First-principles data

La4Ge3 in I-43d, neutral interstitial hydrogen atom, La-rich case, periodic cell with 28 atoms
functional: optB88-vdW
remark: doubtful: it includes the strain energy of another functional's geometry
defect formation energy: -0.27 eV

In4AlPAs4 in Cm, neutral Al-on-In antisite (site 4 of 4), 30-atom cell, from the pure elements
functional: MACE-MPA-0 (machine-learned potential)
defect formation energy: -0.40 eV

Ru3Pt4NiAl4 in Cm, neutral platinum-on-aluminum antisite (next to 4 Pt and 3 Ru), 36-atom supercell, referenced to the pure elements
functional: HSE06
remark: doubtful: it includes the strain energy of another functional's geometry
defect formation energy: 1.66 eV

CrPd14Te in P4/mmm, neutral vacancy on the palladium sublattice (site 1 of 5), 32-atom supercell, referenced to the pure elements
functional: r2SCAN
defect formation energy: 1.43 eV

ordered ZnS0.5Te0.5 in Cm, neutral vacancy on the sulfur sublattice (site 1 of 3), 36-atom supercell, referenced to the pure elements
functional: LDA
remark: doubtful: it includes the strain energy of another functional's geometry
defect formation energy: 4.20 eV

YGe2TaO8 in I-4, neutral vacancy on the oxygen sublattice (site 1 of 2), 24-atom supercell, referenced to the pure elements
functional: r2SCAN
defect formation energy: 3.95 eV

La3CoGaS7 in P6_3, neutral vacancy on the sulfur sublattice (site 3 of 3), 24-atom supercell, referenced to the pure elements
functional: r2SCAN+rVV10
remark: doubtful: it includes the strain energy of another functional's geometry
defect formation energy: 3.25 eV

InAl5As6 in C2, neutral arsenic interstitial, 48-atom supercell, referenced to the pure elements
functional: r2SCAN
defect formation energy: 3.27 eV

BaZnBiSb in C2/m, neutral interstitial carbon atom, 32-atom supercell, referenced to the pure elements
functional: r2SCAN+D3(BJ)
defect formation energy: 4.39 eV

La2HfO5 in C2/c, neutral hafnium interstitial, 48-atom supercell, referenced to the pure elements
functional: SevenNet-l3i5 (machine-learned potential)
defect formation energy: 3.97 eV

RhPt2B in Pmmn, neutral vacancy on the platinum sublattice, 32-atom supercell, referenced to the pure elements
functional: PBEsol
defect formation energy: 1.51 eV

PtSbS in P2_13, neutral sulfur-on-platinum antisite, 24-atom supercell, referenced to the pure elements
functional: PBEsol
defect formation energy: 2.08 eV